DFT results

r2SCAN ΔSCF on r2SCAN+rVV10 geometries predicts that a surface Si atom (bonded to 3 Si, and to O of the adsorbate; 3.0 Å below the adsorbate-free surface's top heavy atom; one of 2 alike) beside reacted RuO4 (split into ClO2Ru (with Cl from the slab, on Si) and 2 × O (on Si)) on Si(111), with one Cl on each top Si atom (coverage 0.87 per nm²) (remark: its lab check passed, but had no case like this; other products may be lower) has a core-level Si 2p3/2 binding energy (from the vacuum level of the adsorbate-free surface, calibrated to one measured line) of 105.55 eV, a core-level Si 2p3/2 binding-energy shift (relative to the substrate's own line) of 0.49 eV, an initial-state part of the Si 2p3/2 shift (relative to the substrate's own line) of 0.13 eV and a final-state (screening) part of the Si 2p3/2 shift (relative to the substrate's own line) of 0.36 eV.
PBEsol ΔSCF on r2SCAN+rVV10 geometries gives a surface Si atom (bonded to 3 N, and to O of the adsorbate; 0.3 Å below the adsorbate-free surface's top heavy atom) beside intact adsorbed H2O2 on bare β-Si3N4(0001) (coverage 0.67 per nm²) (remark: its lab check passed, but had no case like this; the surface is metastable, as it has a lower form; at best metastable, as a reacted form is lower) a core-level Si 2p3/2 binding energy (from the vacuum level of the adsorbate-free surface, calibrated to one measured line) of 107.22 eV and a core-level Si 2p3/2 binding-energy shift (relative to the substrate's own line) of 0.49 eV.